With transition-state theory on r²SCAN+rVV10, we obtain for the ligand transfer F* + CCl4 → Cl* + CFCl3, which hands Cl to a top Al atom (originally bonded to 2 O and 2 F) on fluorinated α-Al2O3(0001), with 10.2 F per nm² (1.37 nm² cell) (remark: this method missed its lab check on barriers; the starting site has a lower form) a log10 of the rate per empty site in s⁻¹ for gas-phase reactant at 1 Torr crossing the barrier at 150 °C of 1.5, a log10 of the rate per empty site in s⁻¹ for gas-phase reactant at 1 Torr crossing the barrier at 250 °C of 1.5, a log10 of the rate per empty site in s⁻¹ for gas-phase reactant at 1 Torr crossing the barrier at 350 °C of 1.5, a base-10 logarithm of the forward rate constant in s⁻¹ at 150 °C, with the adsorbed state as the initial state of 7.9, a base-10 logarithm of the forward rate constant in s⁻¹ at 250 °C, with the adsorbed state as the initial state of 8.7 and a base-10 logarithm of the forward rate constant in s⁻¹ at 350 °C, with the adsorbed state as the initial state of 9.2. Calculations on the reaction Ge-H* + AlCl3 → Ge-Cl* + AlHCl2 (ligand's swap with surface hydrogen) on H-saturated Ge(100)-(2×1) dimer surface, one H per dimer atom (1.28 nm² surface cell) with transition-state theory on rev-vdW-DF2//r²SCAN+rVV10 (remark: not checked against measurements; the products lie above the transition state) yield a base-10 logarithm of the per-site rate (s⁻¹, per free site) of barrier crossing from the gas at 1 Torr and 100 °C of 1.9, a base-10 logarithm of the per-site rate (s⁻¹, per free site) of barrier crossing from the gas at 1 Torr and 200 °C of 1.8, a base-10 logarithm of the per-site rate (s⁻¹, per free site) of barrier crossing from the gas at 1 Torr and 300 °C of 1.7, a base-10 logarithm of the per-site rate (s⁻¹, per free site) of barrier crossing from the gas at 1 Torr and 400 °C of 1.7, a base-10 logarithm of the rate constant (s⁻¹) at 100 °C, with the adsorbed state as the initial state of 3.4 and a base-10 logarithm of the rate constant (s⁻¹) at 200 °C, with the adsorbed state as the initial state of 5.4.